## Ti3SnO8 (P2, no. 3)
G₀W₀@r²SCAN (with r²SCAN's spin-orbit coupling added) results
calculated least direct gap by G0W0 with spin-orbit coupling: 4.37 eV
calculated excess of the least direct gap over the band gap by G0W0 with spin-orbit coupling: 0.20 eV

## Rb2Sn2O3 (R-3m, no. 166)
G₀W₀@r²SCAN (with r²SCAN's spin-orbit coupling added) results
calculated least direct gap by G0W0 with spin-orbit coupling: 2.36 eV
calculated excess of the least direct gap over the band gap by G0W0 with spin-orbit coupling: 0.00 eV

## ordered Mg0.75Cd0.25Se (P-43m, no. 215)
G₀W₀@r²SCAN (with r²SCAN's spin-orbit coupling added) results
calculated least direct gap by G0W0 with spin-orbit coupling: 3.67 eV
calculated excess of the least direct gap over the band gap by G0W0 with spin-orbit coupling: 0.00 eV

## Ba3PdSb2 (Pnma)
G₀W₀@r²SCAN (with r²SCAN's spin-orbit coupling added) results
calculated least direct gap by G0W0 with spin-orbit coupling: 0.75 eV
calculated excess of the least direct gap over the band gap by G0W0 with spin-orbit coupling: 0.03 eV

## CdInBr3 (Pnma, no. 62)
G₀W₀@r²SCAN (with r²SCAN's spin-orbit coupling added) results
calculated least direct gap by G0W0 with spin-orbit coupling: 3.62 eV
calculated excess of the least direct gap over the band gap by G0W0 with spin-orbit coupling: 0.10 eV

## Na2O2·8H2O (C2/c, no. 15)
G₀W₀@r²SCAN results
calculated least direct gap by G0W0 with spin-orbit coupling: 7.41 eV
calculated excess of the least direct gap over the band gap by G0W0 with spin-orbit coupling: 0.01 eV

## α-Bi2Mo3O12
G₀W₀@r²SCAN (with r²SCAN's spin-orbit coupling added) results
calculated least direct gap by G0W0 with spin-orbit coupling: 4.39 eV
calculated excess of the least direct gap over the band gap by G0W0 with spin-orbit coupling: 0.02 eV

## HgCd2O3 (R-3m)
G₀W₀@r²SCAN (with r²SCAN's spin-orbit coupling added) results
calculated least direct gap by G0W0 with spin-orbit coupling: 1.47 eV
calculated excess of the least direct gap over the band gap by G0W0 with spin-orbit coupling: 0.15 eV

## Hg2Cd2ZnTe5 (I-4m2, no. 119)
G₀W₀@r²SCAN (with r²SCAN's spin-orbit coupling added) results
calculated least direct gap by G0W0 with spin-orbit coupling: 0.65 eV
calculated excess of the least direct gap over the band gap by G0W0 with spin-orbit coupling: 0.00 eV

## ordered AlTe0.5S2.5 (P1, no. 1)
G₀W₀@r²SCAN (with r²SCAN's spin-orbit coupling added) results
calculated least direct gap by G0W0 with spin-orbit coupling: 3.22 eV
calculated excess of the least direct gap over the band gap by G0W0 with spin-orbit coupling: 0.20 eV

## ordered Hg0.5Cd0.5O (C2/m, no. 12)
G₀W₀@r²SCAN (with r²SCAN's spin-orbit coupling added) results
calculated least direct gap by G0W0 with spin-orbit coupling: 2.14 eV
calculated excess of the least direct gap over the band gap by G0W0 with spin-orbit coupling: 0.02 eV

## PbCl2-type BaBrCl (Pnma, no. 62)
G₀W₀@r²SCAN (with r²SCAN's spin-orbit coupling added) results
calculated least direct gap by G0W0 with spin-orbit coupling: 7.43 eV
calculated excess of the least direct gap over the band gap by G0W0 with spin-orbit coupling: 0.00 eV

## Ba2AsS3I (Pnma, no. 62)
G₀W₀@r²SCAN (with r²SCAN's spin-orbit coupling added) results
calculated least direct gap by G0W0 with spin-orbit coupling: 4.18 eV
calculated excess of the least direct gap over the band gap by G0W0 with spin-orbit coupling: 0.09 eV

## In2GeSe (I-42d)
G₀W₀@r²SCAN (with r²SCAN's spin-orbit coupling added) results
calculated least direct gap by G0W0 with spin-orbit coupling: 0.24 eV
calculated excess of the least direct gap over the band gap by G0W0 with spin-orbit coupling: 0.00 eV

## cubic Bi2Sn2O7
G₀W₀@r²SCAN (with r²SCAN's spin-orbit coupling added) results
calculated least direct gap by G0W0 with spin-orbit coupling: 3.92 eV
calculated excess of the least direct gap over the band gap by G0W0 with spin-orbit coupling: 0.31 eV

## BaCdO2 (Pnma, no. 62)
G₀W₀@r²SCAN (with r²SCAN's spin-orbit coupling added) results
calculated least direct gap by G0W0 with spin-orbit coupling: 2.57 eV
calculated excess of the least direct gap over the band gap by G0W0 with spin-orbit coupling: 0.10 eV

## CsPI3 (P21/c)
G₀W₀@r²SCAN (with r²SCAN's spin-orbit coupling added) results
calculated least direct gap by G0W0 with spin-orbit coupling: 3.29 eV
calculated excess of the least direct gap over the band gap by G0W0 with spin-orbit coupling: 0.15 eV

## BS2 (P21/c)
G₀W₀@r²SCAN results
calculated least direct gap by G0W0 with spin-orbit coupling: 4.19 eV
calculated excess of the least direct gap over the band gap by G0W0 with spin-orbit coupling: 0.12 eV

## Ca2Sn3O8 (C2/m)
G₀W₀@r²SCAN (with r²SCAN's spin-orbit coupling added) results
calculated least direct gap by G0W0 with spin-orbit coupling: 5.27 eV
calculated excess of the least direct gap over the band gap by G0W0 with spin-orbit coupling: 0.30 eV

## MgSnAsP (I212121, no. 24)
G₀W₀@r²SCAN (with r²SCAN's spin-orbit coupling added) results
calculated least direct gap by G0W0 with spin-orbit coupling: 1.79 eV
calculated excess of the least direct gap over the band gap by G0W0 with spin-orbit coupling: 0.00 eV

## ordered Mg0.25Hg0.75Te (P-43m, no. 215)
G₀W₀@r²SCAN (with r²SCAN's spin-orbit coupling added) results
calculated least direct gap by G0W0 with spin-orbit coupling: 0.56 eV
calculated excess of the least direct gap over the band gap by G0W0 with spin-orbit coupling: 0.00 eV

## RbSbSe2 (P-1)
G₀W₀@r²SCAN (with r²SCAN's spin-orbit coupling added) results
calculated least direct gap by G0W0 with spin-orbit coupling: 2.73 eV
calculated excess of the least direct gap over the band gap by G0W0 with spin-orbit coupling: 0.03 eV

## Ag2CdSiTe3S (Cm, no. 8)
G₀W₀@r²SCAN (with r²SCAN's spin-orbit coupling added) results
calculated least direct gap by G0W0 with spin-orbit coupling: 1.32 eV
calculated excess of the least direct gap over the band gap by G0W0 with spin-orbit coupling: 0.03 eV

## Tl2Hg3Se4 (C2/c, no. 15)
G₀W₀@r²SCAN (with r²SCAN's spin-orbit coupling added) results
calculated least direct gap by G0W0 with spin-orbit coupling: 2.00 eV
calculated excess of the least direct gap over the band gap by G0W0 with spin-orbit coupling: 0.08 eV

## rhombohedral BiAlO3 (R3c)
G₀W₀@r²SCAN (with r²SCAN's spin-orbit coupling added) results
calculated least direct gap by G0W0 with spin-orbit coupling: 4.02 eV
calculated excess of the least direct gap over the band gap by G0W0 with spin-orbit coupling: 0.06 eV

## ZnBeTe2 (I-42d, no. 122)
G₀W₀@r²SCAN (with r²SCAN's spin-orbit coupling added) results
calculated least direct gap by G0W0 with spin-orbit coupling: 2.95 eV
calculated excess of the least direct gap over the band gap by G0W0 with spin-orbit coupling: 0.06 eV

## AgGaGe2Se6 (Cc, no. 9)
G₀W₀@r²SCAN (with r²SCAN's spin-orbit coupling added) results
calculated least direct gap by G0W0 with spin-orbit coupling: 2.45 eV
calculated excess of the least direct gap over the band gap by G0W0 with spin-orbit coupling: 0.03 eV

## YSb3Se6 (P21/m)
G₀W₀@r²SCAN (with r²SCAN's spin-orbit coupling added) results
calculated least direct gap by G0W0 with spin-orbit coupling: 1.12 eV
calculated excess of the least direct gap over the band gap by G0W0 with spin-orbit coupling: 0.05 eV

## russellite Bi2WO6
G₀W₀@r²SCAN (with r²SCAN's spin-orbit coupling added) results
calculated least direct gap by G0W0 with spin-orbit coupling: 3.58 eV
calculated excess of the least direct gap over the band gap by G0W0 with spin-orbit coupling: 0.00 eV

## Mg3SeS2 (Cc, no. 9)
G₀W₀@r²SCAN (with r²SCAN's spin-orbit coupling added) results
calculated least direct gap by G0W0 with spin-orbit coupling: 5.03 eV
calculated excess of the least direct gap over the band gap by G0W0 with spin-orbit coupling: 0.00 eV

## ordered Mg0.75Zn0.25Te (P-4m2, no. 115)
G₀W₀@r²SCAN (with r²SCAN's spin-orbit coupling added) results
calculated least direct gap by G0W0 with spin-orbit coupling: 3.22 eV
calculated excess of the least direct gap over the band gap by G0W0 with spin-orbit coupling: 0.00 eV

## Zn2GeSe4 (I-42m, no. 121)
G₀W₀@r²SCAN (with r²SCAN's spin-orbit coupling added) results
calculated least direct gap by G0W0 with spin-orbit coupling: 2.76 eV
calculated excess of the least direct gap over the band gap by G0W0 with spin-orbit coupling: 0.00 eV